rev-vdW-DF2//r2SCAN+rVV10 gives MoCl5 adsorbed on a full inhibitor layer of ethanethiol (bound by EtSH → C2H5S* + ½ H2; 5.9 per nm²), less one molecule per cell, on Mo (110), bare (1.54 nm² supercell) (remark: not checked against measurements; the inhibitors move aside, over an unknown barrier) a molecular adsorption energy, E(surface + molecule) − E(surface) − E(molecule) of -3.38 eV.
scalar-relativistic MP2 predicts that the Se–Cs pair (neutral atoms, isolated) (lowest-energy state found, classical scattering from the repulsive branch, as a function of c.m. collision energy) (remark: not checked against measurements) has a diffusion cross-section Q⁽¹⁾ at E = 100 eV of 5.44 Å² and a diffusion cross-section Q⁽¹⁾ at E = 300 eV of 3.32 Å².
binary-encounter-Bethe (BEB) theory on Hartree-Fock orbitals with an ωB97M-V threshold gives gaseous SiMe2F2 (name: difluorodimethylsilane) (remark: not checked against measurements) a maximum total EI cross section of 9.64 Å² and an electron energy at the ionization cross section maximum of 88 eV.
r2SCAN-D4//PBE0-D3(BJ) gives the gas-phase reaction Pd(acac)2 + H2 → PdH(acac) + Hacac (acac: acetylacetonato) (remark: not checked against measurements) an enthalpy of reaction at 298 K of 162.9 kJ mol⁻¹.
CCSD(T)//ωB97X-D3(BJ) gives NbBr5 + SiH4 → Nb(SiH3)Br4 + HBr (silylation, gas phase) (remark: not checked against measurements) a ΔH_rxn at 298 K of 86.5 kJ mol⁻¹.
HSE06-D3(BJ)//r2SCAN+rVV10 gives the reaction GeH3CH3(g) → GeH2CH3* + H* (dissociative adsorption) at neighbouring atoms of two dimers in one row (bare Si and bare Si) on clean Si(001) 2×1 (2.36 nm² surface cell) (remark: r2SCAN+rVV10 missed its lab check on barriers) an activation barrier relative to the adsorbed state of 0.53 eV and a ΔE_TS with reactants at infinite separation as reference of -0.22 eV.
scalar-relativistic r2SCAN gives the Se–I pair (neutral atoms, isolated) (lowest-lying state found, taken as positive with the positive pole at I) a dipole moment at a separation of 0.7 Å of -0.97 D, a dipole moment at a separation of 0.8 Å of -1.01 D, a dipole moment at a separation of 0.9 Å of -0.46 D, a dipole moment at a separation of 1 Å of -0.16 D, a dipole moment at a separation of 1.1 Å of -0.04 D and a dipole moment at a separation of 1.2 Å of 0.01 D.
PBEsol ΔSCF on r2SCAN+rVV10 geometries predicts that a C atom (in C4F6; bonded to 2 F and C) of reacted hexafluorobutadiene (turned into C5H3F6 (with CH3 from the slab, on Si)) on CH3-capped (101) facet of SiO2 in the α-cristobalite phase with 4.9 Si–CH3 bonds per nm² (coverage = 0.61/nm2) (remark: its lab check passed, but had no case like this; other products may be lower) has a C 1s BE (vs. E_vac of the adsorbate-free surface, one-point calibration to experiment) of 294.41 eV.
PW6B95-D3(BJ)//ωB97X-D3(BJ) predicts that the reactant complex of the gas-phase ligand exchange TaCl5 + SiH(CH3)3 → TaHCl4 + SiCl(CH3)3 (singlet) (remark: not checked against measurements) has a relative enthalpy at 298 K (vs. separated reactants) of -49.6 kJ mol⁻¹.
binary-encounter-Bethe (BEB) theory on Hartree-Fock orbitals with an ωB97M-V threshold predicts that gaseous InF3(py) (name: trifluoro(pyridine)indium) (remark: not checked against measurements) has a total electron ionization cross section at 100 eV of 16.5 Å², a total electron ionization cross section at 200 eV of 14.4 Å², a total electron ionization cross section at 500 eV of 9.22 Å² and a total electron ionization cross section at 1000 eV of 5.80 Å².
r2SCAN+rVV10 predicts that vacancy-compensated Sc-doped HfO2 (monoclinic, P21/c) with 6.25% Sc on cation sites and 1.56% vacancies on O sites (in-plane lattice fixed to the polar phase's (001) plane at +1% biaxial strain, most stable orientation of this phase, one Hf30Sc2O63 special quasirandom structure) has an effective coordination number of scandium of 6.2, an average bond distance of Sc to its bonded neighbors of 2.135 Å, an effective coordination number of hafnium of 6.7, an average bond distance of Hf to its bonded neighbors of 2.130 Å, an effective coordination number of oxygen of 3.4 and an average bond distance of O to its bonded neighbors of 2.131 Å.
rev-vdW-DF2 gives AlBrCl2 adsorbed on Al-terminated γ-TiAl(110) a change in zero-point vibrational energy (ZPVE) upon adsorption of 0.01 eV, a Bader charge on the adsorbate (net) of -1.24 e, an adsorption-induced work function change at a coverage of one adsorbate per 1.37 nm² of 0.64 eV and a highest unscaled harmonic adsorbate frequency ω_max of 354 cm-1.
r2SCAN+rVV10 gives Sc-substituted wurtzite AlN (41.7% cation-site substitution) ((0001) film, +3% biaxial strain, Al28Sc20N48 SQS cell, homogeneous polarization switching via the h-BN-like structure) (remark: not checked against measurements) a polarization reversal barrier of 29.5 meV per formula unit and an E_reversed − E_initial (dopants fixed in place) of -1.4 meV per formula unit.
harmonic transition-state theory on r2SCAN+rVV10//rev-vdW-DF2 gives the reaction H2O* + O* → 2 OH* on N-terminated ε-TaN(10-11) (remark: the same calculation in rev-vdW-DF2 missed its lab check on barriers) a log10 of the forward rate constant in site⁻¹ s⁻¹ at 200 °C and unit coverages of 8.7, a log10 of the forward rate constant in site⁻¹ s⁻¹ at 300 °C and unit coverages of 9.3, a log10 of the forward rate constant in site⁻¹ s⁻¹ at 400 °C and unit coverages of 9.8 and a log10 of the reverse rate constant in s⁻¹ at 300 °C, per site at unit coverages of 3.2.
ωB97X-D3(BJ) predicts that gaseous HfCl3(StBu)⁻ (doublet, anion of: (tert-butanethiolato)trichlorohafnium) has a vibrational zero-point energy of 3.455 eV.
r2SCAN meta-GGA predicts that an O atom (bonded to 2 In and 2 Zn; 3.95 Å from the defect) at interstitial H (charge -1; as a hydroxyl; nearest metals Zn at 2.1 Å, Ga at 2.4 Å, In at 2.5 Å, Zn at 2.6 Å and Zn at 2.7 Å) in amorphous InGaZnO4 (remark: such values missed their lab check; a learned potential made the glass; metals trap two of the electrons, and in HSE06 such forms are almost never as stable as charge +1; includes a lasting rearrangement of the glass) has an oxygen-17 quadrupolar coupling C_Q of 2.64 MHz and a quadrupolar asymmetry of 0.64.